First-principles data

[r²SCAN] orthorhombic NiMg2Sc (Cmcm, orthorhombic): volume = 19 Å³ per atom